According to rev-vdW-DF2, tetragonal Ca2Ag2STeF2 in P4mm, No. 99 has an average volume per atom of 18.7 Å³/atom.